First-principles data

According to PBEsol, for the best-conducting or the mean polarisation, AuGa2Al3 intermetallic (Cmcm, orthorhombic) (wavelength: 300, thickness: 10) has a lowest plasmon energy (best-conducting or mean polarization) of 14.56 eV.
At the r2SCAN level, TiRuRhIn intermetallic (P4/mmm, tetragonal) shows a mass density of 9.87 g/cm3, a decomposition energy (negative if stable) of 20 meV atom⁻¹, a cohesion energy of 5.36 eV atom⁻¹ and a DOS(EF) of 0.19 per eV per atom.
At the r2SCAN+D4 level, Ti3H5Se8 (P-1) shows a mass density of 4.05 g/cm3, a decomposition energy (negative if stable) of 66 meV atom⁻¹ and a DOS(EF) of 0.29 per eV per atom.
According to PBEsol, Ti2W4Tc intermetallic (I4/mmm, tetragonal) has an intrinsic resistivity at 300 K of 8.1 micro-ohm cm.
At the anisotropic Eliashberg theory in r2SCAN level, CaTaN2 (calcium tantalum nitride) (R-3m, rhombohedral) shows a Tc (anisotropic Eliashberg, r2SCAN) of 16.6 K.
At the the Bethe-Salpeter equation (on r2SCAN's bands) level, BaHSBr (P63mc) shows a total oscillator strength density of the lowest-lying bright exciton of 0.22 per nm³, a ΔEST of 465.5 meV, a f_osc (first bright exciton, optimal polarization) of 0.3 per nm³, a BSE-calculated electron–hole binding energy of the lowest-lying spin-singlet exciton of 1.316 eV and an energy of the first bright exciton relative to the lowest singlet exciton of 683 meV.
At the r2SCAN+rVV10 level, D03 Cu3Al shows an atomic volume of 12.0 Å³ per atom.
According to r2SCAN+D3, NbS2I2 (C2/m, monoclinic) has a mass density of 4.71 g/cm3.
According to phonons alone in r2SCAN, at 300 K, SrCu2Ge2 (strontium copper germanide) (I4/mmm, tetragonal) has an electron mean free path λ at 300 K (r2SCAN) of 12.0 nm.
At the at 0 K, r2SCAN+rVV10 level, AgAlGeSe4 (I-4, tetragonal) shows a maximum rij^S of 5.78 pm/V, a maximum clamped electro-optic figure of merit n³r of 98.4 pm/V and a maximum clamped electro-optic figure of merit n³r/ε (ε along the field) of 11.05 pm/V.
At the HSE06 level, KAs4O6Br (P6/mmm) shows a calculated band gap Eg of 4.23 eV.
According to r2SCAN, from the optical spectrum, CaCuGa intermetallic (Pnma, orthorhombic) has a free-carrier plasma energy of 4.15 eV.